{"formula": "w-AlN", "case": "vacancy-lithium pair (V_{N}–Li_{Al}), charge -2, spin 1/2, about Cs symmetry, nucleus: Al with 4 N at 1.86 to 1.91 Å, 5.86 Å from the atom with the most spin, mean of 2 alike", "xc": "DD-PBE0 on HSE06 geometries", "remark": "the isotropic part lacks core polarization", "²⁷Al isotropic hyperfine coupling constant [MHz]": 14.9, "²⁷Al anisotropic hyperfine constant b (A∥ = a + 2b) [MHz]": 1.32}
{"formula": "corundum (Al2O3)", "case": "chlorine-calcium pair (Cl_{O}–Ca_{Al}), charge +1, spin 1/2, about C1 symmetry, nucleus: Al with 6 O at 1.80 to 2.04 Å, 2.01 Å from the atom with the most spin", "xc": "r2SCAN on HSE06 geometries", "remark": "the isotropic part lacks core polarization", "²⁷Al isotropic hyperfine coupling constant [MHz]": -12.1, "²⁷Al anisotropic hyperfine constant b (A∥ = a + 2b) [MHz]": 0.63}